First-principles data

* amorphous SiO2 surface bearing 4.1 OH groups per nm², MoO2Cl2 adsorbed on a full inhibitor layer of pivalic acid (bound by tBuCOOH + OH* → C5H9O2* + H2O; 2.8 per nm²), in-plane cell area 1.45 nm², pressure of the gas 10 Pa: transition-state theory on optB88-vdW//r²SCAN+rVV10 (remark: not checked against measurements; one patch of a glass that a learned potential made; the slab has a lower form; with estimated vibrations) log10 of the equilibrium fractional coverage of the molecular (non-dissociated) precursor state at 400 °C, ignoring its reactions -8.2